compound & space group & method & result \\
\hline
OsThSi$_3$ & I4mm, tetragonal & r²SCAN & avg. Bader vol. (Th) 21.0 Å³; avg. Bader vol. (Os) 23.8 Å³; avg. Bader vol. (Si) 14.9 Å³ \\
In$_2$ZnY$_6$ & P-62m, hexagonal & r²SCAN & avg. Bader vol. (Y) 21.9 Å³; avg. Bader vol. (Zn) 37.4 Å³; avg. Bader vol. (In) 44.1 Å³ \\
Ga$_4$CuPtSr$_2$ & Amm2, orthorhombic & r²SCAN & avg. Bader vol. (Sr) 19.8 Å³; avg. Bader vol. (Pt) 26.0 Å³; avg. Bader vol. (Cu) 17.6 Å³; avg. Bader vol. (Ga) 21.7 Å³ \\
Ru$_6$Ta$_5$Sb & Immm, orthorhombic & r²SCAN & avg. Bader vol. (Ta) 13.6 Å³; avg. Bader vol. (Ru) 17.6 Å³; avg. Bader vol. (Sb) 16.3 Å³ \\
PuBe$_2$TlF$_8$ & P-1, triclinic & r²SCAN+U & avg. Bader vol. (Tl) 31.2 Å³; avg. Bader vol. (Be) 1.3 Å³; avg. Bader vol. (Pu) 18.0 Å³; avg. Bader vol. (F) 15.2 Å³ \\
In$_2$MgNaCl$_5$ & Cmc2$_1$, orthorhombic & r²SCAN+rVV10 & avg. Bader vol. (Na) 9.6 Å³; avg. Bader vol. (Mg) 5.6 Å³; avg. Bader vol. (In) 31.3 Å³; avg. Bader vol. (Cl) 31.8 Å³ \\
Zn$_3$BaGe$_2$ & C2/m, monoclinic & r²SCAN & avg. Bader vol. (Ba) 27.1 Å³; avg. Bader vol. (Zn) 16.2 Å³; avg. Bader vol. (Ge) 25.0 Å³ \\
Sc$_2$MgS$_4$ & Fd-3m, cubic & r²SCAN & avg. Bader vol. (Mg) 6.5 Å³; avg. Bader vol. (Sc) 10.1 Å³; avg. Bader vol. (S) 31.2 Å³ \\
AlZnAu$_2$Y & I-4m2, tetragonal & r²SCAN & avg. Bader vol. (Y) 15.8 Å³; avg. Bader vol. (Au) 28.8 Å³; avg. Bader vol. (Zn) 14.7 Å³; avg. Bader vol. (Al) 8.9 Å³ \\
K2Cr4O13 & Pc & r²SCAN & avg. Bader vol. (K) 19.7 Å³; avg. Bader vol. (Cr) 7.3 Å³; avg. Bader vol. (O) 17.7 Å³ \\
InRb$_3$Cs$_2$Br$_6$ & C2/m, monoclinic & r²SCAN+rVV10 & avg. Bader vol. (Cs) 39.8 Å³; avg. Bader vol. (Rb) 29.8 Å³; avg. Bader vol. (In) 35.2 Å³; avg. Bader vol. (Br) 47.3 Å³ \\
IrV$_5$ & Cmmm, orthorhombic & r²SCAN & avg. Bader vol. (V) 11.7 Å³; avg. Bader vol. (Ir) 20.9 Å³ \\
Cs$_6$U$_5$O$_{28}$As$_4$ & P-1, triclinic & r²SCAN & avg. Bader vol. (Cs) 37.3 Å³; avg. Bader vol. (U) 14.5 Å³; avg. Bader vol. (As) 8.0 Å³; avg. Bader vol. (O) 16.9 Å³ \\
C$_{23}$H$_{15}$NO & P-1, triclinic & r²SCAN+rVV10 & avg. Bader vol. (C) 9.8 Å³; avg. Bader vol. (H) 6.5 Å³; avg. Bader vol. (O) 18.9 Å³; avg. Bader vol. (N) 16.1 Å³ \\
PaTiI6 & P-31m & r²SCAN+U+rVV10 & avg. Bader vol. (Pa) 22.2 Å³; avg. Bader vol. (Ti) 13.3 Å³; avg. Bader vol. (I) 48.8 Å³ \\
IrPt$_3$S$_8$ & R-3m, rhombohedral & r²SCAN+rVV10 & avg. Bader vol. (Pt) 15.7 Å³; avg. Bader vol. (Ir) 15.3 Å³; avg. Bader vol. (S) 21.0 Å³ \\
ScHfCu2Sn2 & P3m1 & r²SCAN & avg. Bader vol. (Sc) 11.8 Å³; avg. Bader vol. (Hf) 16.4 Å³; avg. Bader vol. (Cu) 16.6 Å³; avg. Bader vol. (Sn) 25.4 Å³ \\
Ir$_3$Zr$_2$Y & P4/mmm, tetragonal & r²SCAN & avg. Bader vol. (Y) 14.5 Å³; avg. Bader vol. (Zr) 12.2 Å³; avg. Bader vol. (Ir) 24.4 Å³ \\
KNaSnS3 & Cmcm & r²SCAN+rVV10 & avg. Bader vol. (K) 22.3 Å³; avg. Bader vol. (Na) 9.0 Å³; avg. Bader vol. (Sn) 18.3 Å³; avg. Bader vol. (S) 37.0 Å³ \\
Ni$_7$GeP$_2$ & I4/mmm, tetragonal & r²SCAN & avg. Bader vol. (Ni) 10.8 Å³; avg. Bader vol. (Ge) 13.0 Å³; avg. Bader vol. (P) 12.9 Å³ \\
TlRa2Cu2CmO7 & Pmm2 & r²SCAN+U & avg. Bader vol. (Tl) 19.8 Å³; avg. Bader vol. (Ra) 25.3 Å³; avg. Bader vol. (Cu) 10.6 Å³; average Bader volume of Cm 15.9 Å³; avg. Bader vol. (O) 13.3 Å³ \\
PaCe$_3$Na$_4$Te$_8$ & R-3m, rhombohedral & r²SCAN+rVV10 & avg. Bader vol. (Na) 10.2 Å³; avg. Bader vol. (Ce) 23.0 Å³; avg. Bader vol. (Pa) 24.4 Å³; avg. Bader vol. (Te) 49.8 Å³ \\
Zn$_7$Cu$_2$La$_3$ & R-3m, rhombohedral & r²SCAN & avg. Bader vol. (La) 23.0 Å³; avg. Bader vol. (Cu) 15.7 Å³; avg. Bader vol. (Zn) 18.0 Å³ \\
C$_6$H$_{16}$Cl$_4$N$_4$Pt & P2$_1$/c, monoclinic & r²SCAN+rVV10 & avg. Bader vol. (N) 15.5 Å³; avg. Bader vol. (H) 5.2 Å³; avg. Bader vol. (Pt) 13.7 Å³; avg. Bader vol. (C) 8.0 Å³; avg. Bader vol. (Cl) 29.9 Å³ \\
B32 InLi & - & r²SCAN & avg. Bader vol. (Li) 4.1 Å³; avg. Bader vol. (In) 35.6 Å³ \\
Sc$_2$SbS & Pnma, orthorhombic & r²SCAN & avg. Bader vol. (Sc) 11.6 Å³; avg. Bader vol. (Sb) 38.7 Å³; avg. Bader vol. (S) 26.3 Å³ \\
Ag$_2$BaSiSe$_3$S & Cm, monoclinic & r²SCAN+rVV10 & avg. Bader vol. (Ag) 22.6 Å³; avg. Bader vol. (Ba) 26.7 Å³; avg. Bader vol. (Si) 7.4 Å³; avg. Bader vol. (Se) 30.7 Å³; avg. Bader vol. (S) 27.8 Å³ \\
ThRb$_2$F$_7$ & C2/c, monoclinic & r²SCAN & avg. Bader vol. (Rb) 24.3 Å³; avg. Bader vol. (Th) 16.4 Å³; avg. Bader vol. (F) 14.7 Å³ \\
InIr$_5$Mg$_2$B$_2$ & P4/mbm, tetragonal & r²SCAN & avg. Bader vol. (Mg) 5.3 Å³; avg. Bader vol. (Ir) 20.1 Å³; avg. Bader vol. (In) 13.5 Å³; avg. Bader vol. (B) 6.3 Å³ \\
BiSrO$_2$I & Cmcm, orthorhombic & r²SCAN & avg. Bader vol. (Sr) 18.6 Å³; avg. Bader vol. (Bi) 21.7 Å³; avg. Bader vol. (O) 15.2 Å³; avg. Bader vol. (I) 46.1 Å³ \\
Np$_2$CeCa$_3$N$_6$ & C2/m, monoclinic & r²SCAN & avg. Bader vol. (Ca) 12.6 Å³; avg. Bader vol. (Ce) 16.7 Å³; avg. Bader vol. (Np) 17.2 Å³; avg. Bader vol. (N) 16.1 Å³ \\
AgMgBa$_2$ & Cmcm, orthorhombic & r²SCAN & avg. Bader vol. (Ba) 35.2 Å³; avg. Bader vol. (Mg) 29.3 Å³; avg. Bader vol. (Ag) 47.5 Å³ \\